DFT results

When In5GaS8 (I-4) (+2% uniaxial strain along [110]) is calculated with PBEsol, the near-Fermi-level density of states (DOS, window half-width ≈ 0.4 eV) is 0.249 states/eV per atom, the strain energy is 1.880 meV per atom and the σ_uniaxial (tensile > 0) is 1.307 GPa.